DFT results

| formula | symmetry | case | measured | theory | remark | mean electron effective mass [m_e] |
|---|---|---|---|---|---|---|
| CuFeBr2I2 | P1 | +2% biaxial strain in the (001) plane, other dimensions held | - | HSE06 | doubtful: two programs disagree under PBEsol | 8.22 |
| BaTaNO2 | Imma | - | - | r2SCAN | - | 0.35 |
| Li2CdGeS3Se | Cm | - | - | HSE06 | - | 0.24 |
| CdTe | R-3m | - | CdTe (cubic, F-43m): electron mass 0.096 m_e | rev-vdW-DF2 | - | 0.12 |
| Cd2La3YO8 | Amm2 | - | - | LDA | - | 0.62 |
| Mg3Cd3Se5Te | P3m1 | - | - | HSE06 | - | 0.16 |
| C6Al2Cl10N2S4 | P-1 | - | - | r²SCAN+D3(BJ) | doubtful | 2.12 |
| Ag2YGaGeO6 | C2 | under 3 GPa pressure | - | PBEsol | - | 0.49 |